We ran r2SCAN ΔSCF on an Al atom (bonded to 1 O at 1.93 Å and 7 Ti at 2.74 to 3.10 Å; 3.1 Å from the defect's centre; in the electrode's outer plane) at a Ti vacancy (in the electrode's outer plane) in a stack of amorphous HfO2 film with Ti3AlC(001) top and bottom electrodes (remark: atoms' shifts narrowly missed their lab check; one small model of the interface; the stack's own moments are left out) and found that its Fermi-level-referenced Al 2p binding energy (calibrated with one measured line) is 72.47 eV. When an Al atom (bonded to 3 O at 1.81 to 1.83 Å and 1 Mo at 2.70 Å; 2.3 Å into the amorphous Al2O3 from the electrode's outer plane) in a stack of Mo(110)/a-Al2O3/Mo(110) is calculated with LAK ΔSCF on r2SCAN geometries (remark: atoms' shifts narrowly missed their lab check; one small model of the interface; the stack has a lower, rebuilt form; the oxide's binding energies are probably too high), the Fermi-level-referenced Al 2p binding energy (calibrated with one measured line) is 73.91 eV.